DFT results

Calculations on tetragonal Ag2CdGeTe4 in I-4 with HSE yield a formation energy of -0.27 eV/atom. With DFT-LDA, we obtain for hexagonal Ta2Mo3N5 in P-6m2 (remark: doubtful: it includes the strain energy of another functional's geometry) a formation energy of -1.25 eV/atom. Calculations on trigonal Cs2NaTa3O9 in P-3m1 with HSE yield a formation energy of -2.50 eV/atom. With DFT-LDA, we obtain for orthorhombic CdSnPSb in I2_12_12_1 a formation energy of 0.00 eV/atom. Calculations on cubic Zr7In in Fm-3m with HSE (remark: doubtful: it includes the strain energy of another functional's geometry) yield a formation energy of -0.04 eV/atom. With PBEsol+D3, we obtain for rhombohedral Al7P5Sb2 in R3m (remark: doubtful: it includes the strain energy of another functional's geometry) a formation energy of -0.37 eV/atom. With r2SCAN-L, we obtain for orthorhombic Zn3Si in Pmmm (remark: doubtful: it includes the strain energy of another functional's geometry) a formation energy of 0.25 eV/atom. Calculations on Al5N2P3 in Imm2 with BEEF-vdW yield a formation energy of -0.75 eV/atom. With r2SCAN+D3(BJ), we obtain for chalcopyrite silver selenogallate a formation energy of -0.52 eV/atom. When it is measured, the formation enthalpy is -239.4 kJ/mol (298 K, EMF). Calculations on HfTi2Fe in Immm with MS0 yield a formation energy of -0.21 eV/atom. With r2SCAN+D3(BJ), we obtain for orthorhombic TaW5 in Cmmm a formation energy of -0.07 eV/atom. Calculations on BaPt3Si2 in P6/mmm with r²SCAN yield a formation energy of -0.83 eV/atom. With GGA-PBEsol, we obtain for tetragonal RbNaMg2P2 in P4mm a formation energy of -0.60 eV/atom. Calculations on hexagonal NbRuGe in P-6m2 with SCAN yield a formation energy of -0.51 eV/atom. Calculations on AgGa2SbSe2 in I-4m2 with r²SCAN yield a formation energy of -0.37 eV/atom. Calculations on tetragonal Ba4AuGa in P4/mmm with HSE yield a formation energy of -0.37 eV/atom. Calculations on rhombohedral CoNi2Cu in R-3m with PET-OMat-S (machine-learned potential) yield a formation energy of 0.01 eV/atom. Calculations on hexagonal SbCu in P6_3/mmc with GGA-PBEsol yield a formation energy of 0.00 eV/atom. Calculations on tetragonal CaC2 (calcium dicarbide) in P4_2/mnm with PET-OMAD-S (machine-learned potential) (remark: doubtful: it includes the strain energy of another functional's geometry) yield a formation energy of 0.12 eV/atom. When CaC2 (C11, I4/mmm) is measured, the formation enthalpy is -59.8 kJ/mol, or -0.207 eV/atom (298 K). Calculations on cubic ScZrRuIr in F-43m with HSE (remark: doubtful: it includes the strain energy of another functional's geometry) yield a formation energy of -1.07 eV/atom. With PET-MAD-S 1.6 (machine-learned potential), we obtain for orthorhombic CuGaSTe in I2_12_12_1 a formation energy of -0.49 eV/atom. With r²SCAN, we obtain for hexagonal ScTiAl6 in P-6m2 a formation energy of -0.39 eV/atom. With GGA-PBEsol, we obtain for tetragonal InGa3Sb4 in I-42m a formation energy of -0.10 eV/atom. With HSE, we obtain for rhombohedral KOsF6 (potassium hexafluoroosmate(V)) in R-3 a formation energy of -2.29 eV/atom. With MACE-MPA-0 (machine-learned potential), we obtain for ScRu2P2 in I4/mmm a formation energy of -0.94 eV/atom. Calculations on tetragonal TiPtCu in P4/nmm with r²SCAN yield a formation energy of -0.63 eV/atom. With MS1, we obtain for K3Sc2AlSb3H3 in R3 a formation energy of -0.47 eV/atom. Calculations on rhombohedral Mg2ZnCu3 in R-3m with SevenNet-0 (machine-learned potential) yield a formation energy of -0.17 eV/atom. Calculations on orthorhombic LuHfZr2 in Cmmm with PET-MAD-S 1.6 (machine-learned potential) yield a formation energy of 0.06 eV/atom. With GGA-PBEsol, we obtain for tetragonal Ba2RuSnO6 in P4/mmm a formation energy of -2.06 eV/atom. With HSE, we obtain for CaMgIn2 in Fm-3m (remark: doubtful: it includes the strain energy of another functional's geometry) a formation energy of -0.33 eV/atom. Calculations on LiNbO3-type ZnGeO3 in R3c with MACE-MPA-0+D3(BJ) (machine-learned potential) yield a formation energy of -1.71 eV/atom.